Simulation summary

| Formula | Space group | System | lab value | Method | Computed band-gap energy [eV] |
|---|---|---|---|---|---|
| CdZn2S2Se | Imm2 | - | - | M11 | 7.1 |
| MgNb2Ni3 | P4/mmm | biaxially strained by -1.6% in the (001) plane | - | HSEsol | 0.0 |
| W2TaMo3 | P4mm | lattice parameters set to Ti2TaMo3 values | - | HSEsol | 0.0 |
| gallium nitride | - | - | band gap = 3.44 eV (wurtzite, 300 K) | N12-SX | 3.4 |
| Li2TiCl6 | R-3 | on the lattice of Li2HfCl6 | - | HSE06+D3 | 3.6 |
| TiPtAl | P63/mmc | - | - | HSE | 0.0 |
| NbPtIn | F-43m | - | - | HSE | 1.0 |
| Mg2Cd2SeTe3 | Amm2 | - | - | TASK | 2.7 |
| InSb | P4/nmm | on the lattice of InBi | unstrained InSb (sphalerite, F-43m): band gap = 0.17 eV (300 K, direct) | HSE06+D3(BJ) | 0.0 |
| Si | C2/m | +3% biaxial strain in the (001) plane | unstrained Si (adamantine, Fd-3m): band gap = 1.12 eV (300 K) | B3LYP | 1.2 |
| Hg3Zn5S5Se3 | P3m1 | - | - | HSE | 0.7 |
| Ti4CuAg | P4/mmm | lattice parameters set to Ti4AuAg values | - | HISS | 0.0 |
| CdGdPtGe2 | I-4m2 | - | - | GGA-PBEsol | 0.0 |
| HfZrZnIn | P4mm | on the lattice of HfTiZnIn | - | HSE | 0.0 |
| PdAlTe4 | C2/m | biaxially strained by -1.6% in the (001) plane | - | HSE | 0.0 |
| In2GaN2As | P3m1 | - | - | LDA+SOC | 0.0 |